Simulation summary

crystal & space group & system & method & formation energy from the elements [eV per atom] \\
\hline
Ga2 Mg2 O9 Ti2 & P-3c1 & no spin & HSE06 & -2.69 \\
La4Mg7Ge6 & C2/m & - & PBEsol & -0.60 \\
orthorhombic CaVO3 & - & - & r²SCAN+U+rVV10 & -2.96 \\
K2 Se5 Sn2 & C2/c & - & r2SCAN & -0.86 \\
As1 In3 O7 & P2_1/m & - & r2SCAN & -1.69 \\
B1 K1 Mg1 O3 & P2_13 & - & r²SCANh & -2.65 \\
Ce5 Ga2 Ge1 & I4/mcm & - & r2SCAN & -0.58 \\
Cu2 Ni7 & P-3m1 & - & r2SCAN & 0.01 \\